Computed values

- In-site-doped InGaZnO$_4$ (R3m, Zr/(Zr + In) = 4 at.%, N_Zr = 4.9×10²⁰ cm⁻³), crystal with separate Ga and Zn layers, neutral dopants in a periodic supercell, undoped r2SCAN lattice parameters, without SOC: r²SCAN (remark: not checked against measurements) mean energy of the Zr d level in the conduction band (above the valence band edge) 4.50 eV, bottom of the Zr d level in the conduction band (above the valence band edge) 4.16 eV, top of the Zr d level in the conduction band (above the valence band edge) 5.17 eV, filling of the Zr d level in the conduction band 0.0 %, share on Zr of the Zr d level in the conduction band 49 %